Formula & Symmetry & Theory & Distance between the nearest copper and silver atoms [Å] & Shortest Ag–Ag bond length [Å] & Distance between the nearest lanthanum and copper atoms [Å] & Distance between the nearest lanthanum and silver atoms [Å] \\
\hline
La3CuAg3 & Imm2 & r²SCAN & 2.57 & 2.82 & 3.04 & 3.20 \\